Calculated properties

| crystal | case | method | remark | lg(k$_{fwd}$/s⁻¹) at 200 °C | lg(k$_{fwd}$/s⁻¹) at 300 °C | lg(k$_{fwd}$/s⁻¹) at 400 °C |
|---|---|---|---|---|---|---|
| elementary step AlH(CH$_{3}$)$_{2}$* → Al(CH$_{3}$)$_{2}$* + H* at the Al/Rh-terminated (110) surface of RhAl | - | harmonic transition-state theory on optB88-vdW//rev-vdW-DF2 | the same calculation in rev-vdW-DF2 missed its lab check on barriers; a bond is so stretched that an adsorbate may be little more than its pieces | 11.2 | 11.4 | 11.7 |
| reaction Ir(MeCp)(cod)* → Ir(cyclo[C(CH2)CHCHCHCH])(cod)* + H* on Ir(111) precovered with 1.2 (MeCp) per nm² | 1.61 nm² cell, cod: 1,5-cyclooctadiene | harmonic transition-state theory on rev-vdW-DF2 | this method missed its lab check on clean surfaces' barriers; may be too fast, as any rise to the separated fragments isn't counted | 4.2 | 5.7 | 6.7 |